Computed values

## RuPt2Au intermetallic (R-3m), (11-20) face, 5.5 Å film
SOGGA results
E_vac − EF: 5.11 eV